Simulation summary

With r²SCAN ΔSCF on r²SCAN+rVV10 geometries, we obtain for a Ga atom (in C2H6Ga; bonded to 2 C, and to Si of the surface) of reacted GaMe3 (split into C2H6Ga (on Si) and CH3 (on Si)) on dimerized Si(100) (2×1) with a monolayer of F, one on each dimer atom (coverage 0.85 × 10¹⁴ cm⁻²) (remark: its lab check passed, but had no case like this; its calibration, in a metal, may not carry over; other products may be lower) an E$_B$(Ga 2p3/2) (adsorbate-free surface E$_{vac}$ = 0, calibrated to one experimental line) of 1122.83 eV. With r²SCAN ΔSCF on r²SCAN+rVV10 geometries, we obtain for a surface Ga atom (bonded to 3 N, and to Cl of the adsorbate; level with the adsorbate-free surface's top heavy atom) beside reacted SiH2Cl2 (split into ClH2Si (on Ga and N) and Cl (on Ga)) on clean GaN(10$\bar{1}$0) surface (coverage 1.01 × 10¹⁴ cm⁻²) (remark: its lab check passed, but had no case like this; its calibration, in a metal, may not carry over; other products may be lower) an E$_B$(Ga 2p3/2) (adsorbate-free surface E$_{vac}$ = 0, calibrated to one experimental line) of 1122.47 eV. Calculations on a Ga atom (in C2H6Ga; bonded to 2 C, and to 2 Al of the surface) of reacted GaMe3 (split into C2H6Ga (on Al) and CH3 (on Al)) on bare Al(111) slab (coverage 0.91 × 10¹⁴ cm⁻²) with RPBE ΔSCF on r²SCAN+rVV10 geometries (remark: its lab check passed, but had no case like this; its calibration, in a metal, may not carry over; other products may be lower) yield a Ga 2p3/2 core-electron binding energy (CEBE) from E$_F$ on a scale anchored to one measured line of 1116.19 eV. Calculations on a Ga atom (in C6H19GaN3; bonded to 3 N, and to O of the surface) of reacted Ga(NMe2)3 (turned into C6H19GaN3 (with H from the slab, on O)) on OH-terminated α-cristobalite SiO$_2$(101) bearing 4.9 single Si–OH groups per square nanometer (coverage 0.61 × 10¹⁴ cm⁻²) with r²SCAN ΔSCF on r²SCAN+rVV10 geometries (remark: its lab check passed, but had no case like this; its calibration, in a metal, may not carry over; other products may be lower) yield an E$_B$(Ga 2p3/2) (adsorbate-free surface E$_{vac}$ = 0, calibrated to one experimental line) of 1123.17 eV. With PBEsol ΔSCF on r²SCAN+rVV10 geometries, we obtain for a surface Ga atom (bonded to 4 O, and to F of the adsorbate; 1.9 Å below the adsorbate-free surface's top heavy atom) beside reacted CF2 (split into CF (on Ga and O) and F (on Ga and Zn)) on clean amorphous InGaZnO$_4$ surface (coverage 0.86 × 10¹⁴ cm⁻²) (remark: its lab check passed, but had no case like this; one small patch, and a learned potential made the glass; its calibration, in a metal, may not carry over; other products may be lower) an E$_B$(Ga 2p3/2) (adsorbate-free surface E$_{vac}$ = 0, calibrated to one experimental line) of 1123.48 eV. With HSE06 ΔSCF on r²SCAN+rVV10 geometries, we obtain for a surface Ga atom (bonded to 3 O, and to O of the adsorbate; 0.1 Å below the adsorbate-free surface's top heavy atom; Ga-O 1.81 to 1.87 Å, Ga-adsorbate O 1.87 Å) beside reacted acetic acid (split into C2H3O2 (on Ga) and H (on O)) on bare β-Ga2O3(010) (coverage 0.73 per nm²) (remark: its lab check passed, but had no case like this; the surface is metastable, as it has a lower form; its calibration, in a metal, may not carry over; other products may be lower) an E$_B$(Ga 2p3/2) (adsorbate-free surface E$_{vac}$ = 0, calibrated to one experimental line) of 1123.97 eV. Calculations on a surface Ga atom (bonded to 3 As, and to O of the adsorbate; 0.4 Å below the adsorbate-free surface's top heavy atom) beside intact adsorbed acetylacetone (enol) on clean GaAs(110) surface (coverage 0.74 × 10¹⁴ cm⁻²) with r²SCAN ΔSCF on r²SCAN+rVV10 geometries (remark: its lab check passed, but had no case like this; its calibration, in a metal, may not carry over) yield an E$_B$(Ga 2p3/2) (adsorbate-free surface E$_{vac}$ = 0, calibrated to one experimental line) of 1122.02 eV. Calculations on a Ga atom (in C2H5Ga; bonded to C, and to 3 Ru of the surface) of reacted GaEt3 (split into C2H5Ga (on Ru) and 2 × C2H5 (on Ru)) on bare Ru(0001) (coverage 0.99 per nm²) with r²SCAN ΔSCF on r²SCAN+rVV10 geometries (remark: its lab check passed, but had no case like this; its calibration, in a metal, may not carry over; other products may be lower) yield a Ga 2p3/2 core-electron binding energy (CEBE) from E$_F$ on a scale anchored to one measured line of 1115.92 eV. With RPBE ΔSCF on r²SCAN+rVV10 geometries, we obtain for a Ga atom (in Cl2Ga; bonded to 2 Cl, and to 2 Si of the surface) of reacted GaCl3 (split into Cl2Ga (on Ni and Si) and Cl (on Si)) on bare, unpassivated NiSi(010) (space group No. 62, Pnma setting, b shortest) (coverage 0.89 × 10¹⁴ cm⁻²) (remark: its lab check passed, but had no case like this; the thin slab distorts; the surface is metastable, as it has a lower form; its calibration, in a metal, may not carry over; other products may be lower) a Ga 2p3/2 core-electron binding energy (CEBE) from E$_F$ on a scale anchored to one measured line of 1116.41 eV. With PBEsol ΔSCF on r²SCAN+rVV10 geometries, we obtain for a Ga atom (in C4H10Ga; bonded to 2 C, and to 3 Co of the surface) of reacted GaEt3 (split into C4H10Ga (on Co) and C2H5 (on Co)) on bare Co(0001) slab (coverage 1.19 × 10¹⁴ cm⁻²) (remark: its lab check passed, but had no case like this; its calibration, in a metal, may not carry over; other products may be lower) a Ga 2p3/2 core-electron binding energy (CEBE) from E$_F$ on a scale anchored to one measured line of 1115.96 eV. Calculations on a Ga atom (bonded to 3 C, and to N of the surface) of intact adsorbed GaMe3 on clean AlN(10$\bar{1}$0) surface (coverage 1.08 × 10¹⁴ cm⁻²) with HSE06 ΔSCF on r²SCAN+rVV10 geometries (remark: its lab check passed, but had no case like this; partly dissociated, with a bond stretched by over 18%; its calibration, in a metal, may not carry over; at best metastable, as a reacted form is lower) yield an E$_B$(Ga 2p3/2) (adsorbate-free surface E$_{vac}$ = 0, calibrated to one experimental line) of 1121.89 eV. With r²SCAN ΔSCF on r²SCAN+rVV10 geometries, we obtain for a Ga atom (in C4H10Ga; bonded to 2 C, and to 2 Si and 2 Ti of the surface) of reacted GaEt3 (split into C4H10Ga (on Si and Ti) and C2H5 (on Si and Ti)) on bare C54-TiSi2(001) (coverage 0.64 per nm²) (remark: its lab check passed, but had no case like this; the thin slab distorts; the surface is metastable, as it has a lower form; its calibration, in a metal, may not carry over; other products may be lower) a Ga 2p3/2 core-electron binding energy (CEBE) from E$_F$ on a scale anchored to one measured line of 1116.58 eV. With PBEsol ΔSCF on r²SCAN+rVV10 geometries, we obtain for a Ga atom (bonded to 3 C, and to N of the surface) of intact adsorbed GaMe3 on bare TiN(100) (coverage 0.86 per nm²) (remark: its lab check passed, but had no case like this; its calibration, in a metal, may not carry over; the hole is probably overscreened in this small cell) a Ga 2p3/2 core-electron binding energy (CEBE) from E$_F$ on a scale anchored to one measured line of 1117.22 eV. With r²SCAN ΔSCF on r²SCAN+rVV10 geometries, we obtain for a Ga atom (bonded to 3 C, and to O of the surface) of intact adsorbed GaEt3 on bare α-Al$_2$O$_3$ (0001) substrate (coverage 0.73 × 10¹⁴ cm⁻²) (remark: its lab check passed, but had no case like this; its calibration, in a metal, may not carry over; at best metastable, as a reacted form is lower) an E$_B$(Ga 2p3/2) (adsorbate-free surface E$_{vac}$ = 0, calibrated to one experimental line) of 1122.33 eV. Calculations on a Ga atom (in C4H10Ga; bonded to 2 C, and to 4 Mo of the surface) of reacted GaEt3 (split into C4H10Ga (on Mo) and C2H5 (on Mo)) on bare Mo(110) slab (coverage 0.89 × 10¹⁴ cm⁻²) with RPBE ΔSCF on r²SCAN+rVV10 geometries (remark: its lab check passed, but had no case like this; its calibration, in a metal, may not carry over; other products may be lower) yield a Ga 2p3/2 core-electron binding energy (CEBE) from E$_F$ on a scale anchored to one measured line of 1116.02 eV. Calculations on a Ga atom (in C4H10Ga; bonded to 2 C, and to 2 Ni and Al of the surface) of reacted GaEt3 (split into C4H10Ga (on Al and Ni) and C2H5 (on Al and Ni)) on clean NiAl(110) surface (coverage 1.08 × 10¹⁴ cm⁻²) with r²SCAN ΔSCF on r²SCAN+rVV10 geometries (remark: its lab check passed, but had no case like this; its calibration, in a metal, may not carry over; other products may be lower) yield a Ga 2p3/2 core-electron binding energy (CEBE) from E$_F$ on a scale anchored to one measured line of 1116.04 eV. Calculations on the clean GaP(110) surface with r²SCAN ΔSCF on r²SCAN+rVV10 geometries (remark: its calibration, in a metal, may not carry over) yield a Ga 2p3/2 core-electron binding energy (CEBE) in the slab interior at ~4 Å depth, referred to vacuum and anchored to one measured line of 1122.05 eV.